PET-MAD-S 1.6 (machine-learned potential) predicts that CdHg₃Zn₂Te₆ [No. 156] (remark: without LO-TO splitting) has an ω_max(Γ) of 186 1/cm.
DFT-PBEsol predicts that SnCSi [No. 44] has an atomic volume of 17.0 A^3/atom.
r2SCAN+rVV10 gives PbZnSSe [No. 186] (pressurized to 2 GPa) a relative volume variation of -3.950 %.
DFT (LDA) predicts that Ni₄CuAgAl₆ [No. 12] has an electronic DOS in a window of about ±0.4 eV centered on the Fermi energy of 0.313 states/eV per atom.